Computed values

| compound | symmetry | case | theory | result |
|---|---|---|---|---|
| La₂PtGe₃ | Pmm2, No. 25 | Sr incorporated on the La sublattice (SrLa) (next to 8 Ge and 4 Pt), sublattice concentration 1/8 | rVV10 | DOS within ~0.4 eV of EF 0.477 states/eV per atom |
| TiP₂S₆ | R3, No. 146 | free-standing 2D crystal, 1-layer | LDA | orientationally averaged effective hole mass (harmonic average) 1.007 m_0 |